Computed values

## AsBi2PY4 (space group P2/m)
r2SCAN results
heat of formation: -1.5 eV/atom

## B4VZr2 (space group Immm), lattice fixed to that of Ta2VB4
r2SCAN results
lowest zone-center optical phonon frequency (negative if imaginary): 207.3 1/cm

## C3Sc2Zr4 (space group C2/m)
HSE06 results
lowest zone-center optical phonon frequency (negative if imaginary): 154.8 1/cm

## Bi3F4S4Sb (space group Pm)
rVV10 results
volume: 19 Å^3/atom

## Al2Sc3Zn (space group P4/mmm), (110)-plane biaxial strain: +1.5%
r2SCAN results
volume: 19 Å^3/atom

## Cu4GaHf (space group F-43m)
PBEsol results
lowest zone-center optical phonon frequency (negative if imaginary): 76.25 1/cm
e-ph coupling constant: 0.782
electron mean free path λ (300 K): 2.382 nm

## SiS (space group Cmc21)
LDA results
volume: 21 Å^3/atom

## Nb5Ni (space group Cmmm), at 10 GPa
r2SCAN results
lowest zone-center optical phonon frequency (negative if imaginary): 106.6 1/cm

## SrBi2O4 (space group R-3m), +4.5% uniaxial strain along [11-20]
G0W0+BSE results
binding energy of the first direct exciton: 0.541 eV
first bright exciton energy EX: 3.124 eV
n at 589 nm including e–h interaction: 2.403

## Cd2S3SeSn2 (space group R3m)
MS-PBEl results
volume: 23 Å^3/atom

## Ga4YZn3 (space group P4/mmm)
LDA results
mean density of states in a window of roughly ±0.2 eV centred on EF: 0.178 states/eV per atom

## LaPtAuIn (space group R3m)
SevenNet-l3i5 (machine-learned potential) results
lowest zone-center optical phonon frequency (negative if imaginary): 42.77 1/cm

## Mn2CoIn (space group F-43m), -1% biaxial strain in the (111) plane
r2SCAN results
remark: not the ground state
volume: 14 Å^3/atom

## SSe3Zn4 (space group Cm)
GLLB-SC results
theoretical minimum direct band gap: 2.484 eV

## Mg2Pd2Sc (space group C2/m)
r2SCAN results
volume: 18 Å^3/atom

## Br4Cu2KLi (space group I222)
HSE06 results
lattice parameter along the a axis: 6.823 Å
b-axis lattice constant: 8.044 Å
length of lattice vector c: 8.581 Å
calculated density: 3.475 g cm⁻³
average distance from each atom to its closest neighbor: 2.472 Å
minimum distance from Cu to its nearest neighbors: 2.283 Å

## CoFeSi2 (space group P4/mmm)
HSE06 results
transverse sound velocity vt of the polycrystalline aggregate: 3.326 km/s
Debye temperature from elastic constants: 512.1 K

## CuGaHg2STe3 (space group Cm), (001)-plane biaxial strain: +3.6%
N12 results
remark: doubtful: the gap is so narrow that the bands may be crossed or inverted
theoretical minimum direct band gap: 0.058 eV

## L10 MnPd (space group P4/mmm), -2.25% uniaxial strain along [110]
HSE06 results
magnetization M: 0.0 Bohr magnetons per atom

## Ti4W3Al (space group Pmmm)
PBEsol results
lowest zone-center optical phonon frequency (negative if imaginary): 74.97 1/cm
e-ph coupling constant: 0.773
electron mean free path λ (300 K): 2.826 nm

## Mg4SeTe3 (space group R3m)
PBEsol results
remark: doubtful
direction-averaged lattice contribution to the thermal conductivity at 300 K: 6.407 W m⁻¹ K⁻¹
mean phonon thermal conductivity κph at 300 K, excluding phonon-isotope scattering: 6.609 W m⁻¹ K⁻¹

## CuLiSc2Se4 (space group I-42m)
r²SCAN+D3(BJ)-ATM results
lowest zone-center optical phonon frequency (negative if imaginary): 58.16 1/cm
ε∞ (isotropic average): 6.280
directionally averaged long-wavelength refractive index: 2.506

## HRhS2 (space group Pmn2_1), (010)-plane biaxial strain: +2%
BEEF-vdW results
lowest zone-center optical phonon frequency (negative if imaginary): 79.40 1/cm

## CsNO3 (space group R3m)
HSE06+BSE results
binding energy of the first direct exciton: 4.496 eV